Simulation summary

At the PBEsol (partly with r2SCAN force constants) + T-matrix and Boltzmann transport level, Mo on C's site in C in Fd-3m (neutral, 2 unpaired electrons, 1e20 defects/cm³, 300 K, relaxation-time approximation) (remark: the same calculation in r2SCAN missed its lab check; leaves out scattering by the defect's spin or reorientation; from a small supercell, whose images affect the defect strongly) shows a frequency at which the cumulative κL reaches 50% of its total of 11 THz and a phonon mean free path ℓ at which the normalised accumulated κ is 50% of 160 nm.
According to HSE06 (partly with r2SCAN force constants) + T-matrix and Boltzmann transport, the Mo_B defect in zinc-blende boron phosphide (charge +1, 2 unpaired electrons, no free-carrier scattering, 1e20 defects/cm³, 300 K, relaxation-time approximation) (remark: the same calculation in r2SCAN missed its lab check on dopants that give free carriers; leaves out scattering by the defect's spin or reorientation; from a small supercell, whose images affect the defect strongly) has a frequency at which the cumulative κL reaches 50% of its total of 5.0 THz and a phonon mean free path ℓ at which the normalised accumulated κ is 50% of 120 nm.
According to r2SCAN + T-matrix and Boltzmann transport, the Mg_i defect in indium phosphide (charge +2, no free-carrier scattering, 1e20 defects/cm³, 300 K, relaxation-time approximation) (remark: this method missed its lab check on dopants that give free carriers; the defect's scattering is probably a little low) has a frequency at which the cumulative κL reaches 50% of its total of 1.2 THz and a phonon mean free path ℓ at which the normalised accumulated κ is 50% of 660 nm.
At the HSE06 (partly with r2SCAN force constants) + T-matrix and Boltzmann transport level, the Au_C defect in 3C-silicon carbide in F-43m, #216 (charge +3, no free-carrier scattering, 1e20 defects/cm³, 300 K, relaxation-time approximation) (remark: the same calculation in r2SCAN missed its lab check on dopants that give free carriers; the defect's scattering is probably a little low; from a small supercell, whose images affect the defect strongly) shows a frequency at which the cumulative κL reaches 50% of its total of 5.5 THz and a phonon mean free path ℓ at which the normalised accumulated κ is 50% of 170 nm.
According to PBEsol (partly with r2SCAN force constants) + T-matrix and Boltzmann transport, the Ga_Ge defect in zinc-blende Ge0.5Si0.5 (ordered model, charge -1, no free-carrier scattering, 1e20 defects/cm³, 300 K, relaxation-time approximation) (remark: the same calculation in r2SCAN missed its lab check on dopants that give free carriers; the real, disordered material conducts heat much less well) has a frequency at which the cumulative κL reaches 50% of its total of 1.8 THz and a phonon mean free path ℓ at which the normalised accumulated κ is 50% of 930 nm.
At the PBEsol (partly with r2SCAN force constants) + T-matrix and Boltzmann transport level, P on N's site in wurtzite AlN in P63mc (neutral, 1e20 defects/cm³, 300 K, relaxation-time approximation) (remark: the same calculation in r2SCAN missed its lab check) shows a frequency at which the cumulative κL reaches 50% of its total of 3.4 THz and a phonon mean free path ℓ at which the normalised accumulated κ is 50% of 410 nm.
At the r2SCAN + T-matrix and Boltzmann transport level, the P_N defect in gallium nitride (neutral, 1e20 defects/cm³, 300 K, relaxation-time approximation) (remark: this method missed its lab check) shows a frequency at which the cumulative κL reaches 50% of its total of 2.5 THz and a phonon mean free path ℓ at which the normalised accumulated κ is 50% of 670 nm.
At the r2SCAN + T-matrix and Boltzmann transport level, the Ga vacancy in corundum-type gallium oxide (charge -3, no free-carrier scattering, 1e20 defects/cm³, 300 K, relaxation-time approximation) (remark: this method missed its lab check on dopants that give free carriers; the defect's scattering is probably a little low; the change in the bonds probably reaches beyond the atoms calculated; a lower structure may have been missed; this charge state may not be the stable one) shows a frequency at which the cumulative κL reaches 50% of its total of 2.3 THz and a phonon mean free path ℓ at which the normalised accumulated κ is 50% of 66 nm.
According to HSE06 (partly with r2SCAN force constants) + T-matrix and Boltzmann transport, Fe on Al's site in zinc-blende AlAs in F-43m (charge -1, 4 unpaired electrons, no free-carrier scattering, 1e20 defects/cm³, 300 K, relaxation-time approximation) (remark: the same calculation in r2SCAN missed its lab check on dopants that give free carriers; the defect's scattering is probably a little low; leaves out scattering by the defect's spin or reorientation) has a frequency at which the cumulative κL reaches 50% of its total of 1.8 THz and a phonon mean free path ℓ at which the normalised accumulated κ is 50% of 280 nm.
According to HSE06 (partly with r2SCAN force constants) + T-matrix and Boltzmann transport, the Ca_In defect in indium arsenide (charge -1, no free-carrier scattering, 1e20 defects/cm³, 300 K, relaxation-time approximation) (remark: the same calculation in r2SCAN missed its lab check on dopants that give free carriers; the defect's scattering is probably a little low) has a frequency at which the cumulative κL reaches 50% of its total of 0.86 THz and a phonon mean free path ℓ at which the normalised accumulated κ is 50% of 280 nm.
According to r2SCAN + T-matrix and Boltzmann transport, the F_As defect in gallium arsenide (neutral, F relaxed off the site, like an interstitial beside a vacancy, 1e20 defects/cm³, 300 K, relaxation-time approximation) (remark: this method missed its lab check) has a frequency at which the cumulative κL reaches 50% of its total of 1.3 THz and a phonon mean free path ℓ at which the normalised accumulated κ is 50% of 240 nm.
At the PBEsol (partly with r2SCAN force constants) + T-matrix and Boltzmann transport level, the Gd_Al defect in alpha-alumina (neutral, 1e20 defects/cm³, 300 K, relaxation-time approximation) (remark: the same calculation in r2SCAN missed its lab check; may not be converged in the phonon mesh) shows a frequency at which the cumulative κL reaches 50% of its total of 5.3 THz and a phonon mean free path ℓ at which the normalised accumulated κ is 50% of 26 nm.
At the r2SCAN + T-matrix and Boltzmann transport level, the N_O defect in rhombohedral indium gallium zinc oxide in R3m, #160 (ordered model, (3 Ga + 1 Zn)-coordinated O site, neutral, 1 unpaired electron, 1e20 defects/cm³, 300 K, relaxation-time approximation) (remark: this method missed its lab check; leaves out scattering by the defect's spin or reorientation; the real, disordered material conducts heat much less well) shows a frequency at which the cumulative κL reaches 50% of its total of 1.7 THz and a phonon mean free path ℓ at which the normalised accumulated κ is 50% of 170 nm.
According to r2SCAN + T-matrix and Boltzmann transport, a vanadium atom occupying a Mg lattice site in magnesium oxide (neutral, 3 unpaired electrons, 1e20 defects/cm³, 300 K, relaxation-time approximation) (remark: this method missed its lab check; leaves out scattering by the defect's spin or reorientation) has a frequency at which the cumulative κL reaches 50% of its total of 6.2 THz and a phonon mean free path ℓ at which the normalised accumulated κ is 50% of 35 nm.
At the HSE06 (partly with r2SCAN force constants) + T-matrix and Boltzmann transport level, Ca on Ge's site in diamond-cubic Ge in Fd-3m (charge -2, Ca relaxed off the site, like an interstitial beside a vacancy, no free-carrier scattering, 1e20 defects/cm³, 300 K, relaxation-time approximation) (remark: the same calculation in r2SCAN missed its lab check on dopants that give free carriers; from a small supercell, whose images affect the defect strongly) shows a frequency at which the cumulative κL reaches 50% of its total of 0.85 THz and a phonon mean free path ℓ at which the normalised accumulated κ is 50% of 1100 nm.
At the r2SCAN + T-matrix and Boltzmann transport level, interstitial N in diamond cubic Si in Fd-3m (neutral, 1 unpaired electron, 1e20 defects/cm³, 300 K, relaxation-time approximation) (remark: this method missed its lab check; leaves out scattering by the defect's spin or reorientation) shows a frequency at which the cumulative κL reaches 50% of its total of 1.7 THz and a phonon mean free path ℓ at which the normalised accumulated κ is 50% of 1600 nm.
According to r2SCAN + T-matrix and Boltzmann transport, the As_O defect in wurtzite beryllium oxide (charge -1, no free-carrier scattering, 1e20 defects/cm³, 300 K, relaxation-time approximation) (remark: this method missed its lab check on dopants that give free carriers; the defect's scattering is probably a little low; the change in the bonds probably reaches beyond the atoms calculated) has a frequency at which the cumulative κL reaches 50% of its total of 9.5 THz and a phonon mean free path ℓ at which the normalised accumulated κ is 50% of 33 nm.
At the PBEsol (partly with r2SCAN force constants) + T-matrix and Boltzmann transport level, the Ga_Ge defect in rutile germanium dioxide (charge -1, no free-carrier scattering, 1e20 defects/cm³, 300 K, relaxation-time approximation) (remark: the same calculation in r2SCAN missed its lab check on dopants that give free carriers; the defect's scattering is probably a little low) shows a frequency at which the cumulative κL reaches 50% of its total of 3.9 THz and a phonon mean free path ℓ at which the normalised accumulated κ is 50% of 60 nm.
According to HSE06 (partly with r2SCAN force constants) + T-matrix and Boltzmann transport, interstitial Cr in cubic BAs in F-43m (neutral, 1e20 defects/cm³, 300 K, relaxation-time approximation) (remark: the same calculation in r2SCAN missed its lab check; from a small supercell, whose images affect the defect strongly) has a frequency at which the cumulative κL reaches 50% of its total of 1.8 THz and a phonon mean free path ℓ at which the normalised accumulated κ is 50% of 1200 nm.
According to PBEsol (partly with r2SCAN force constants) + T-matrix and Boltzmann transport, the H_P defect in gallium phosphide (charge +2, H relaxed off the site, no free-carrier scattering, 1e20 defects/cm³, 300 K, relaxation-time approximation) (remark: the same calculation in r2SCAN missed its lab check on dopants that give free carriers; the defect's scattering is probably a little low; rough, as an atom is too loosely held to be harmonic) has a frequency at which the cumulative κL reaches 50% of its total of 1.3 THz and a phonon mean free path ℓ at which the normalised accumulated κ is 50% of 68 nm.
At the PBEsol (partly with r2SCAN force constants) + T-matrix and Boltzmann transport level, the Sb_Si defect in beta-silicon nitride (charge +1, no free-carrier scattering, 1e20 defects/cm³, 300 K, relaxation-time approximation) (remark: the same calculation in r2SCAN missed its lab check on dopants that give free carriers; the defect's scattering is probably a little low; may not be converged in the phonon mesh; this method makes the pure crystal's conductivity far too high) shows a frequency at which the cumulative κL reaches 50% of its total of 3.4 THz and a phonon mean free path ℓ at which the normalised accumulated κ is 50% of 62 nm.
At the PBEsol (partly with r2SCAN force constants) + T-matrix and Boltzmann transport level, the N_O defect in monoclinic hafnium oxide in P21/c, #14 (threefold O site, charge -1, no free-carrier scattering, 1e20 defects/cm³, 300 K, relaxation-time approximation) (remark: the same calculation in r2SCAN missed its lab check on dopants that give free carriers; the defect's scattering is probably a little low; the host's anharmonic force constants fit less well than usual) shows a frequency at which the cumulative κL reaches 50% of its total of 2.3 THz and a phonon mean free path ℓ at which the normalised accumulated κ is 50% of 43 nm.
At the HSE06 (partly with r2SCAN force constants) + T-matrix and Boltzmann transport level, Si on Sb's site in AlSb in F-43m (charge -1, no free-carrier scattering, 1e20 defects/cm³, 300 K, relaxation-time approximation) (remark: the same calculation in r2SCAN missed its lab check on dopants that give free carriers; the defect's scattering is probably a little low) shows a frequency at which the cumulative κL reaches 50% of its total of 1.3 THz and a phonon mean free path ℓ at which the normalised accumulated κ is 50% of 430 nm.
At the PBEsol (partly with r2SCAN force constants) + T-matrix and Boltzmann transport level, C on O's site in bixbyite In2O3 in Ia-3 (charge +4, C relaxed off the site, like an interstitial beside a vacancy, no free-carrier scattering, 1e20 defects/cm³, 300 K, relaxation-time approximation) (remark: the same calculation in r2SCAN missed its lab check on dopants that give free carriers; the defect's scattering is probably a little low; the change in the bonds probably reaches beyond the atoms calculated; rough, as an atom is too loosely held to be harmonic) shows a frequency at which the cumulative κL reaches 50% of its total of 1.1 THz and a phonon mean free path ℓ at which the normalised accumulated κ is 50% of 160 nm.
According to HSE06 (partly with r2SCAN force constants) + T-matrix and Boltzmann transport, the P_B defect in zinc-blende boron nitride (charge +2, no free-carrier scattering, 1e20 defects/cm³, 300 K, relaxation-time approximation) (remark: the same calculation in r2SCAN missed its lab check on dopants that give free carriers; the defect's scattering is probably a little low) has a frequency at which the cumulative κL reaches 50% of its total of 7.4 THz and a phonon mean free path ℓ at which the normalised accumulated κ is 50% of 450 nm.
According to r2SCAN + T-matrix and Boltzmann transport, a vacancy on O's site in monoclinic ZrO2 in P21/c (threefold O site, charge +2, no free-carrier scattering, 1e20 defects/cm³, 300 K, relaxation-time approximation) (remark: this method missed its lab check on dopants that give free carriers; the defect's scattering is probably a little low; the host's anharmonic force constants fit less well than usual; a lower structure may have been missed; this charge state may not be the stable one) has a frequency at which the cumulative κL reaches 50% of its total of 2.7 THz and a phonon mean free path ℓ at which the normalised accumulated κ is 50% of 25 nm.
According to HSE06 (partly with r2SCAN force constants) + T-matrix and Boltzmann transport, the O_i defect in zinc-blende aluminum phosphide (charge -2, no free-carrier scattering, 1e20 defects/cm³, 300 K, relaxation-time approximation) (remark: the same calculation in r2SCAN missed its lab check on dopants that give free carriers; the defect's scattering is probably a little low) has a frequency at which the cumulative κL reaches 50% of its total of 2.1 THz and a phonon mean free path ℓ at which the normalised accumulated κ is 50% of 380 nm.